crystal & system & method & remark & result \\
\hline
pristine Cu(100) & C atom (bonded to 2 O and C) of intact adsorbed acetic acid, coverage = 0.99/nm2 & RPBE ΔSCF on r2SCAN+rVV10 geometries & - & C 1s core-level binding energy relative to EF (calibrated against one experimental peak) 287.60 eV \\
amorphous Al₂O₃ bearing 7.2 OH groups per square nanometer & C atom (in a molecule with no bond to the surface; bonded to H, 2 C and Ru; C-C 1.44 to 1.52 Å, C-Ru 2.15 Å; one of 4 alike) of intact adsorbed (benzene)(1,3-cyclohexadiene)ruthenium, coverage = 0.90/nm2 & HSE06 ΔSCF on r2SCAN+rVV10 geometries & its lab check passed, but had no case like this; one small patch, and a learned potential made the glass; the surface is metastable, as it has a lower form & C 1s binding energy (referenced to the vacuum level of the adsorbate-free surface, calibrated to one measured line) 288.59 eV \\
hydroxylated m-HfO₂(1̄11) termination (per nm²: 2.3 terminal OH, 2.3 μ-OH, 2.3 H₂O) & C atom (in C6H18N3Zr; bonded to 3 H and N; one of 6 alike) of the adsorbed product of the step O-H* + Zr(NMe2)4 → O-Zr(NMe2)3* + HNMe2, coverage = 0.76/nm2 & PBEsol ΔSCF on r2SCAN+rVV10 geometries & its lab check passed, but had no case like this; the product may have lower forms & C 1s binding energy (referenced to the vacuum level of the adsorbate-free surface, calibrated to one measured line) 290.43 eV \\
hydroxylated (001) surface of monoclinic ZrO₂ with 7.5 bridging OH groups per nm² & C atom (in C9H24N3Zr; bonded to 3 H and C; one of 3 alike) of the adsorbed product of the step O-H* + Zr(NEtMe)4 → O-Zr(NEtMe)3* + HNEtMe, coverage = 0.93/nm2 & PBEsol ΔSCF on r2SCAN+rVV10 geometries & its lab check passed, but had no case like this; the product may have lower forms & C 1s binding energy (referenced to the vacuum level of the adsorbate-free surface, calibrated to one measured line) 289.59 eV \\
α-cristobalite SiO2(101) with 4.9 single silanols per nm² & C atom (bonded to H, 2 C and Y; one of 12 alike) of intact adsorbed Y(EtCp)3, coverage 0.61 per nm² & r2SCAN ΔSCF on r2SCAN+rVV10 geometries & its lab check passed, but had no case like this & C 1s binding energy (referenced to the vacuum level of the adsorbate-free surface, calibrated to one measured line) 288.90 eV \\
bare silicon (111) in the adatom and rest-atom (2×2) reconstruction & C atom (bonded to 2 O and C, and to Si of the surface) of intact adsorbed acetic acid, coverage = 0.65/nm2 & HSE06 ΔSCF on r2SCAN+rVV10 geometries & the real surface's full reconstruction is left out; at best metastable, as a reacted form is lower; a bond of the surface opens & C 1s binding energy (referenced to the vacuum level of the adsorbate-free surface, calibrated to one measured line) 292.03 eV \\
(0001)-oriented β-Si₃N₄ with surface concentrations of 6.0 × 10¹⁴ OH/cm² and 6.0 × 10¹⁴ NH/cm² & C atom (in C12H33HfN4; bonded to 3 H and N; C-N 1.45 Å; one of 3 alike) of reacted Hf(NEtMe)4 (turned into C12H33HfN4 (with H from the slab, on O)), coverage = 0.67/nm2 & r2SCAN ΔSCF on r2SCAN+rVV10 geometries & its lab check passed, but had no case like this; the surface is metastable, as it has a lower form; other products may be lower & C 1s binding energy (referenced to the vacuum level of the adsorbate-free surface, calibrated to one measured line) 290.90 eV \\
bare Ir(111) & C atom (in C2H6N; bonded to 3 H and N; one of 2 alike) of the adsorbed product of the step Ti(NMe2)4 → Ti(NMe2)3* + NMe2*, coverage 0.98 per nm² & PBEsol ΔSCF on r2SCAN+rVV10 geometries & its lab check passed, but had no case like this; the product may have lower forms & C 1s core-level binding energy relative to EF (calibrated against one experimental peak) 285.04 eV \\
clean Ge(100)-p(2×2) with buckled dimers & C atom (in C2H5; bonded to 2 H and C, and to Ge of the surface) of reacted GaEt3 (split into C4H10Ga (on Ge) and C2H5 (on Ge)), coverage = 0.78/nm2 & r2SCAN ΔSCF on r2SCAN+rVV10 geometries & its lab check passed, but had no case like this; other products may be lower & C 1s binding energy (referenced to the vacuum level of the adsorbate-free surface, calibrated to one measured line) 288.74 eV \\
bare W(110) & C atom (bonded to H, O and 2 C) of intact adsorbed AlMe2(OiPr), coverage 0.88 per nm² & PBEsol ΔSCF on r2SCAN+rVV10 geometries & its lab check passed, but had no case like this; at best metastable, as a reacted form is lower & C 1s core-level binding energy relative to EF (calibrated against one experimental peak) 286.25 eV \\